DFT results

Crystal & Symmetry & Case & Theory & Remark & Result \\
\hline
Cu4AgCa & F-43m, #216 & neutral silver antisite on the calcium site, supercell of 24 atoms & HSE06 & - & N(E) within ~0.4 eV of E_F 0.267 states/eV per atom \\
Ni3Rh2 & - & (001)-cut slab, ~13 Å thick ({110} of the parent cubic lattice), outermost Ni replaced by Cu & r2SCAN & - & theoretical E_gap 0.0 eV \\
CdBaO2(001) slab & Pnma, #62 & 6.0 Å thick film & r2SCAN & - & EA 3.2 eV \\
PtSSe & Cm, #8 & 2D sheet, thickness of 2 layers & r2SCAN+D3(BJ) & doubtful & EA 4.8 eV \\
Rh4Ta & I4/mmm, #139 & - & PBEsol & - & bulk modulus B 274 GPa \\
Ti5MgN6 & C2/m, #12 & - & r2SCAN+D3(BJ)-ATM+SOC & - & N(E) within ~0.4 eV of E_F 0.309 states/eV per atom \\
GaCuAu4(010) slab & Cmmm, #65 & 16.3 Å thick film & vdW-DF3-opt2 & - & work function Φ 5.2 eV \\
GaAuS2(11-20) slab & R-3m, #166 & 5.4 Å thick film & r2SCAN & doubtful: the cell's symmetry or starting geometry may have kept it from a lower structure & EA 4.5 eV \\
NbTa2(10-10) slab & P-3m1, #164 & 12.0 Å thick film & PBEsol & - & γ_surf 3.0 J m⁻² \\
GaInNAs(11-20) slab & R3m, #160 & 5.6 Å thick film & HISS & - & theoretical smallest valence-to-conduction band gap at the same k-point 1.445 eV \\
AsNO & Cc & - & r2SCAN & doubtful & directional harmonic mean hole mass ⟨1/m_h*⟩⁻¹ 2.207 mₑ \\
ordered PbCd3Se2.5Te1.5 & P1, #1 & neutral cadmium antisite on the tellurium site (site 3 of 3), supercell of 32 atoms & LDA & - & theoretical highest occupied to lowest unoccupied eigenvalue gap 0.167 eV \\